First-principles data

Within r²SCAN+rVV10//rev-vdW-DF2, the CH3C(CH3)O* + O* → CH3C(CH2)O* + OH* step on the (110) surface of W (remark: the same calculation in rev-vdW-DF2 missed its lab check) is found to have a reaction barrier referenced to the separately adsorbed reactants of 1.36 eV. Within DD-PBE0 on HSE06 geometries, Se on O's site in bixbyite In2O3 [Ia-3] (charge +1, spin 1/2, about C1 symmetry, nucleus: O with 4 In at 2.13 to 2.27 Å, 3.19 Å from the atom with the most spin) (remark: this charge is never the stable one) is found to have a ¹⁷O isotropic hyperfine coupling constant of -23.4 MHz, a ¹⁷O dipolar hyperfine coupling T (A∥ = a_iso + 2T) of -8.90 MHz, a C_Q(¹⁷O) of -2.14 MHz and a local spin population from Voronoi analysis of 0.055 electrons. gaseous GeH2(iBu) (name: dihydrido(isobutyl)germanium) was studied in binary-encounter-Bethe (BEB) theory on G0W0 levels//ωB97X-D3(BJ) (remark: not checked against measurements), where its 70 eV total electron ionisation (EI) cross-section equals 16.5 Å², its 100 eV total electron ionisation (EI) cross-section equals 15.7 Å², its 200 eV total electron ionisation (EI) cross-section equals 12.0 Å², its 500 eV total electron ionisation (EI) cross-section equals 6.85 Å² and its 1000 eV total electron ionisation (EI) cross-section equals 4.10 Å². scission of surface-bound CCF2 into surface-bound CF2 and a carbon adatom on Rh(100) was studied in r²SCAN+rVV10//rev-vdW-DF2 (remark: the same calculation in rev-vdW-DF2 missed its lab check), where its activation energy from the adsorbed reactant equals 0.99 eV. Al,W-codoped polar orthorhombic HfO2 (Pca2₁) with 6.25% Al and 3.12% W on the cation sites (zero stress, one Hf29Al2WO64 special quasirandom structure (SQS)) was studied in r²SCAN+rVV10, where its effective coordination number of aluminum equals 5.6, its mean bond distance of Al to its bonded neighbours equals 1.963 Å, its effective coordination number of hafnium equals 6.6, its mean bond distance of Hf to its bonded neighbours equals 2.124 Å, its effective coordination number of tungsten equals 5.9 and its mean bond distance of W to its bonded neighbours equals 1.942 Å. NiCl2 on the Ni/Si-terminated (111) surface of NiSi at an initial Cl coverage of 6.9 atoms nm⁻² (periodic surface cell of 1.16 square nanometres) was studied in rev-vdW-DF2 (remark: this method missed its lab check on clean surfaces; the layer rearranges into a higher form than its reference, and a lower one may exist), where its E_ad (negative = bound) equals -2.49 eV. Within PBEsol + non-self-consistent spin-orbit coupling on rescaled r²SCAN geometries, a free-standing 0.74 nm diameter [100] nanowire of TaN [Fm-3m] (18 atoms per repeat, as Ta9N9, 300 K, current along the wire) (remark: not checked against measurements) is found to have a ballistic conductance G with a rigid -0.2 eV shift of the Fermi level of 5.98 G₀, a ballistic conductance G with a rigid -0.1 eV shift of the Fermi level of 6.00 G₀, a ballistic conductance G with a rigid +0.1 eV shift of the Fermi level of 5.91 G₀ and a ballistic conductance G with a rigid +0.2 eV shift of the Fermi level of 5.23 G₀. Within rev-vdW-DF2, an ordered monolayer of the thiol C11H25NS (R-SH → RS* + ½ H2, R = 11-aminoundecyl) on clean Ag(111) single-crystal surface (molecular coverage 3.97 nm⁻², 2 per periodic cell) (remark: this kind of calculation missed its lab check; without the metal adatoms that real thiolates bind; such changes were mostly too negative) is found to have a change in work function after coating (Δφ) of -0.71 eV. Zn_Ni substitutional defect in amorphous Ni60Nb40 (mean across local environments, one per site) was studied in r²SCAN (remark: not checked against measurements; a learned potential made the glass; only 2 sites gave a value), where its E_sub (vs. bulk Zn and bulk Ni) equals 0.38 eV. La impurity in IrSi (iridium monosilicide) [Pnma, orthorhombic] (chemical potentials bounded by the elemental phases or spontaneous vacancy formation, competing compounds not considered) was studied in optB86b-vdW on r²SCAN geometries (remark: the same calculation in r2SCAN missed its lab check; may not be converged with the cell's size; this route is in doubt), where its equilibrium activation energy Q for diffusion via Si vacancies in the Ir-rich limit, measured from its lowest-energy site equals 1.82 eV and its equilibrium activation energy for diffusion by the Si vacancy mechanism, relative to its most stable site (Si-rich limit) equals 4.58 eV. An O atom (neighbours Ga at 1.84 Å (which has 4 O), Ga at 1.90 Å (5 O), Ga at 1.94 Å (4 O); 1.95 Å from the defect) at an O vacancy with one H 4.0 Å away (charge +1; as H on metal; the missing O was bonded to 3 Ga; the metals nearest to the vacant site are Ga at 1.7 Å, Ga at 2.1 Å, Ga at 2.4 Å, Ga at 3.0 Å and Ga at 3.4 Å) in amorphous ternary oxide containing gallium and zinc in a mole ratio of 5 to 1 was studied in r²SCAN (remark: such values missed their lab check; a learned potential made the glass; includes a lasting rearrangement of the glass), where its ¹⁷O QCC (C_Q) equals 4.06 MHz and its η_Q equals 0.71. Within r²SCAN+rVV10, vanadium on the Ge site in alpha-germanium selenide is found to have a r_min(V–Se), charge state q = 0 of 2.59 Å, a V displacement from the ideal lattice site, charge state 0 of 0.80 Å, a r_min(V–Se), charge state q = -2 of 2.55 Å and a V displacement from the ideal lattice site, charge state -2 of 0.93 Å. An ordered monolayer of the alcohol C4H10O (R-OH → RO* + ½ H2, R = butyl) on clean Ni(111) single-crystal surface (molecular coverage 5.5 nm⁻², 2 per periodic cell) was studied in r²SCAN+rVV10 on rev-vdW-DF2 geometries (remark: not checked against measurements; uncertain by about 0.2 μB), where its change in spin moment of the ferromagnetic slab upon adsorption equals -0.1 μB per molecule. Within r²SCAN-D4/SMD//B3LYP-D4, the aqueous cleavage of the Si-Si bond of SiH3-SiH3 (a cluster model of silicon) by water (2 further explicit waters, in pure water, direct path with no adduct) (remark: this method missed its lab check; the change with temperature is unreliable) is found to have a log₁₀(k_TST/s⁻¹) per bond (pure H₂O, 80 °C) of -8.8 and a log₁₀(k_TST/s⁻¹) per bond (pure H₂O, 160 °C) of -6.2. Within HSE06 on r²SCAN geometries, 4H-SiC (P63mc) with Tl on 2.78% of the C sites (1.3×10²¹ cm⁻³) (periodic array of neutral dopants, site beside 4 Si (hexagonal), at the undoped r2SCAN lattice, site symmetry 3m, no spin-orbit coupling) (remark: not checked against measurements; another form is close in energy, and other methods may prefer it) is found to have a magnetic moment per dopant atom of 1 μB, a local magnetic moment of Tl of 0.21 μB and a mag. moment on the atoms bonded to Tl of 0.19 μB. Sn on Si's site next to Zn on Si's site in diamond cubic Si [Fd-3m] (net spin 1 μB at charge -1 and 0 μB at charge -2) was studied in HISS, where its mass-weighted displacement ΔQ between charge states -1 and -2 equals 1.56 amu^½ Å and its max. atomic displacement, -1/-2 equals 0.08 Å.